Computed values

- amorphous Y2O3, one Ar atom, at one cell's bottleneck, centred 1.71 Å from the nearest atom of the undisturbed glass, closest contact Ar to O 2.61 Å: r2SCAN+rVV10 (remark: not checked against measurements; a learned potential made the glass; bonds of the glass change; a lower path may be missing) barrier to permeation (highest point of the easiest path through the glass, relative to the free gas) 4.09 eV, barrier to diffusion (highest point of the easiest path through the glass, relative to the lowest site) 2.80 eV, zero-point correction to the barrier to permeation 0.03 eV
- initial complex of RuF5 with TiCl4 on the gas-phase ligand-exchange pathway to RuClF4 + TiCl3F, 2S + 1 = 4: ωB97X-D3(BJ) Ru-F distance (bond that the reaction breaks) 1.83 Å, Ru-F Mayer bond order (bond that the reaction breaks) 0.84, Ti-Cl distance (bond that the reaction breaks) 2.16 Å, Ti-Cl Mayer bond order (bond that the reaction breaks) 1.17, Ru-Cl distance (bond that the reaction forms) 3.98 Å, Ru-Cl Mayer bond order (bond that the reaction forms) 0.00
- reaction Ir(acac)3(g) + 3/4 B2H6(g) → Ir(s) + 3/2 BH2OC(CH3)(CHC(CH3)(O))(g) + 3 C2H4(g) + 3/2 CO2(g), acac: acetylacetonate: r2SCAN+rVV10//rev-vdW-DF2 (remark: this method missed its lab check, putting depositions too far uphill) electronic reaction energy 0.01 eV, reaction free energy with each gas at 1 bar (200 °C) -3.50 eV, reaction free energy with each gas at 1 bar (300 °C) -4.17 eV, reaction free energy with each gas at 1 bar (400 °C) -4.84 eV
- a-In-Zn-O (cation ratio In:Zn = 1:2), In atom (with a share of the trapped electrons; neighbours O at 2.13, 2.25 and 2.27 Å; nearest metal Zn at 3.07 Å; 2.42 Å from the defect) at interstitial H (charge -1; as a hydroxyl; nearest metals In at 2.4 Å, Zn at 2.5 Å, Zn at 2.5 Å, In at 2.6 Å and Zn at 3.4 Å): r²SCAN (remark: a learned potential made the glass; it may ionize in a larger cell; metals trap two of the electrons, and in HSE06 such forms are almost never as stable as charge +1) gain of s electrons in the atom's sphere (relative to the same atom without the defect) 0.29
- amorphous phase of In-Ga-Zn-O with 1:4:1 cation stoichiometry, O atom (bonded to 1 In and 2 Ga at 1.81 to 2.08 Å), pristine structure from quench run 6: HSE06 on r2SCAN geometries (remark: such values missed their lab check; a learned potential made the glass) quadrupole coupling C_Q of ¹⁷O 4.70 MHz
- gaseous SiI(NMe2), name: (dimethylamido)iodosilicon: G0W0@ωB97X-D3(BJ)//ωB97X-D3(BJ) (remark: not checked against measurements) binding energy of occupied level 12 (counted from the highest, with levels of like energy grouped) 21.0 eV, binding energy of occupied level 13 (counted from the highest, with levels of like energy grouped) 21.1 eV, binding energy of occupied level 14 (counted from the highest, with levels of like energy grouped) 23.5 eV, binding energy of occupied level 15 (counted from the highest, with levels of like energy grouped) 28.4 eV
- hydroxylated hexagonal La2O3(0001), with 10.0 OH per nm², band of the bend of OH bonded to three La (mixed with the bend of OH bonded to Hf and two La; the 3rd highest in wavenumber of 4 such; 6 modes per cell) at the reacting site before the step O-H* + O-HfCl3* → (O)2HfCl2* + HCl (earlier: HfCl4 binds at O-H and loses Cl as HCl), 1.2 nm² cell: GGA-PBEsol (remark: not checked against measurements; one of several forms of this termination; rough, from few k-points) infrared intensity (per cell, summed over both in-plane directions) 830 km/mol
- amorphous In-Ga-Zn oxide (In:Ga:Zn = 2:1:2), O atom (bonded to 1 In, 1 Ga and 2 Zn at 1.90 to 2.42 Å), defect-free, quenched sample 7: r²SCAN (remark: such values missed their lab check; a learned potential made the glass) quadrupole coupling C_Q of ¹⁷O -1.76 MHz, field-gradient asymmetry η 0.53
- Si(100)-(2×1), with one H on each dimer atom, one impact of a neutral 25 eV Ne atom, incident along the normal, on a line that passes 1.92 Å from Si 1.2 Å below the top and 0.14 Å from Si 2.5 Å below the top, slab at 0 K: r2SCAN molecular dynamics (remark: one trajectory, not a mean) closest approach of the projectile to any H atom 2.45 Å, closest approach of the projectile to any Si atom 1.22 Å, greatest recoil energy of any of the slab's Si atoms 14.22 eV, greatest recoil energy of any of the slab's H atoms 0.11 eV
- amorphous HfO2 on amorphous In3GaZn2O8, O vacancy with 2 Al in place of 2 Hf beside it (charge 0; 1.1 Å into the amorphous HfO2 from the interface; nearest its centre are O at 1.0 Å, Al at 1.4 Å and O at 1.4 Å) in a stack: PBEsol on HSE06 geometries (remark: atoms' shifts narrowly missed their lab check; one small model of the interface; includes a wider rearrangement of the stack; atoms move off their sites) initial-state O 1s binding-energy shift caused by the defect (one atom 3.8 Å from the defect's centre) -0.16 eV, initial-state Hf 4f binding-energy shift caused by the defect (one atom 3.9 Å from the defect's centre, the lower in value of 2 sorts there) -0.38 eV, initial-state Hf 4f binding-energy shift caused by the defect (one atom 3.9 Å from the defect's centre, the higher in value of 2 sorts there) 0.37 eV, initial-state Hf 4f binding-energy shift caused by the defect (one atom 4.1 Å from the defect's centre, the lower in value of 2 sorts there) 0.00 eV, initial-state Hf 4f binding-energy shift caused by the defect (one atom 4.1 Å from the defect's centre, the higher in value of 2 sorts there) 0.13 eV, initial-state O 1s binding-energy shift caused by the defect (one atom 4.2 Å from the defect's centre) 0.09 eV
- Si-C bond-breaking step in wet etching of low-k SiCOH (modeled by the Si(OH)3-CH3 cluster) by HF in water, associative path, 1 extra explicit water, 1 M etchant: LC-ωPBE-D3(BJ)/SMD//B3LYP-D4 (remark: this method missed its lab check) Gibbs energy of the reactant complex relative to the separated reactants (25 °C) 21.1 kJ/mol, Gibbs energy of the first transition state relative to the separated reactants (Si-F forms, 25 °C) 168.7 kJ/mol, Gibbs energy of the intermediate relative to the separated reactants (adduct, 25 °C) 148.3 kJ/mol, Gibbs energy of the second transition state relative to the separated reactants (Si-C breaks and H transfer, 25 °C) 167.0 kJ/mol, Gibbs energy of the product complex relative to the separated reactants (25 °C) -84.9 kJ/mol
- wurtzite GaN (P63mc), N–B complex (N_{i}–B_{Ga}), charge +1, Cs symmetry, local vibrational mode: the 5th highest of 8, in a phonon gap: r²SCAN share of the mode's kinetic energy (on an N 1.65 Å from the defect's B) 0.27, share of the mode's kinetic energy (on the defect's N) 0.18, share of the mode's kinetic energy (on an N 1.60 Å from the defect's B) 0.15, share of the mode's kinetic energy (on an N 1.61 Å from the defect's B) 0.15, share of the mode's kinetic energy (on an N 1.27 Å from the defect's N) 0.07, share of the mode's kinetic energy (on the defect's B) 0.07
- monoclinic ZrO2 (P21/c), Hf on Zr's site next to N on O's site, charge +2, spin 1/2, on the O site with 3 Zr at a mean 2.09 Å, about C1 symmetry, nucleus: N with 1 O at 1.38 Å, 1 Zr at 2.16 Å and 1 Hf at 2.24 Å, part of the defect and with the most spin: PBEsol on HSE06 geometries isotropic ¹⁴N hyperfine coupling a 21.1 MHz, axial ¹⁴N hyperfine coupling b (A∥ = a + 2b) 35.3 MHz, quadrupole coupling eQVzz/h of ¹⁴N -6.31 MHz, net spin on the atom (in its Voronoi cell) 0.696 electrons
- intermediate in the gas-phase ligand-exchange reaction WBr5 + BCl3 → WBr4Cl + BBrCl2, 2S+1 = 2, both reacting bonds (old and new) present: ωB97X-D3(BJ) entropy at 298 K and 1 bar relative to the separated reactants -179.1 J/(mol K), total Hirshfeld charge on the first reactant's atoms 0.16 e, net spin population on the first reactant's atoms 0.97
- β-Si3N4(0001) functionalized with 6.0 NH2 and 6.0 NH per nm² and then modified by adding 1.3 HF per nm², recoil ejection of H from the surface, kick along the outward normal to the H atom and not to its ligands, which has 1 H-F bond to the surface or its ligands and lies 1.54 Å below the highest atom, 1.50 nm² cell at 0 K: r2SCAN molecular dynamics (remark: not checked against measurements; it passes close to another atom; a weaker kick sends it skimming sideways, and might free it in the end; from the kinematics of one elastic head-on hit from behind, so not a sputtering threshold) minimum He ion energy to give the threshold recoil 10.6 eV, minimum Ne ion energy to give the threshold recoil 37.8 eV, minimum Ar ion energy to give the threshold recoil 71.3 eV, minimum Kr ion energy to give the threshold recoil 146 eV, minimum Xe ion energy to give the threshold recoil 226 eV, minimum electron energy to give the threshold recoil 3.14 keV
- vacancy-compensated Lu-doped Hf0.5Zr0.5O2 in the antipolar Pbca structure, 6.25% Lu on cation sites, 1.56% V_O on O sites, lattice-matched to the polar phase's (111) plane under -2% biaxial strain, own minimum-energy orientation, cation disorder from a single Hf15Zr15Lu2O63 SQS: GGA-PBEsol (remark: not checked against measurements) shortest edge of the pseudocubic cell 4.983 Å, middle edge of the pseudocubic cell 5.051 Å, longest edge of the pseudocubic cell 5.201 Å